{"formula": "orthorhombic AgCl3Cs2", "sg": "No. 62", "xc": "r2SCAN+rVV10", "ratio of bulk to shear moduli (K/G)": 2.51, "speed of longitudinal sound waves [km s⁻¹]": 2.72, "sound velocity vT (shear mode) [km s⁻¹]": 1.39, "Debye sound velocity vD [km s⁻¹]": 1.56, "Debye characteristic temperature [K]": 144, "κph,min [W m-1 K-1]": 0.29}
{"formula": "AgMgGaTe3", "sg": "Cm", "xc": "r2SCAN+rVV10", "electron DOS mass mde [mₑ]": 0.29, "300 K effective density of conduction-band states NC [cm^-3]": 3.9e+18, "energy separation to the next conduction band [eV]": 1.66, "mh [mₑ]": 0.54, "density of states effective mass of holes [mₑ]": 1.5, "effective DOS Nv (T = 300 K) [cm^-3]": 4.8e+19}